Calculated properties

GGA-PBE predicts that hexagonal WVSb2 in P-6m2, no. 187 has an energy of formation of 0.36 eV/atom.